First-principles data

Compound	Symmetry	Case	Theory	off-center displacement of Br [Å]
zinc-blende InAs	F-43m	Br on As's site, charge +2	r2SCAN meta-GGA	0.00